With PET-OMat-S (machine-learned potential), we obtain for orthorhombic GaAlB₂N₄ (Amm2, #38) (biaxial ε_∥ = -2.25%, (001) plane) a strain-induced change in total energy of 12.63 meV/atom and an average in-plane normal stress (+ tensile, − compressive) of -11.09 GPa.
With DFT-LDA, we obtain for rhombohedral RbRhO₂ (R3̄m, #166) (remark: doubtful: it includes the strain energy of another functional's geometry) an E_f of -1.3 eV per atom.
In experiments on AgCl (Fm-3m), the smallest direct gap is 5.15 eV. With r2SCAN meta-GGA, we obtain for rock-salt AgCl (Fm-3m) a calculated direct band gap of 3.567 eV.
With GGA-PBEsol, we obtain for rhombohedral InAsO₃ (R3m, #160) a static relative permittivity of 8.